r²SCAN+rVV10 predicts that SiMe3(OEt) adsorbed on α-cristobalite SiO2(101) with 4.9 single silanols per nm² (coverage 0.61 per nm², intact) (remark: this method missed its lab check) has an adsorption energy (negative if bound) of -0.87 eV.

r²SCAN+rVV10 gives CoCp2 adsorbed on Si(100)-(2×1), with one OH and one H on each dimer, and every OH on the same side of the row (coverage 0.85 per nm², intact) (remark: not checked against measurements; the gap nearly closes, so it's sensitive to the cell and method) an adsorption energy (negative if bound) of -0.64 eV.

rev-vdW-DF2//r²SCAN+rVV10 gives ZrCp(NMe2)3 adsorbed on fluorinated monoclinic HfO2(001), with 7.6 bridging F per nm² (coverage 0.95 per nm², intact) (remark: not checked against measurements; one of several forms of this termination; the surface is metastable, as it has a lower form) an adsorption energy (negative if bound) of -1.86 eV.

r²SCAN+rVV10 gives acetic acid adsorbed on fluorinated α-Al2O3(0001), with 15.3 bridging F per nm² (coverage 0.73 per nm², intact) (remark: not checked against measurements) an adsorption energy (negative if bound) of -0.32 eV.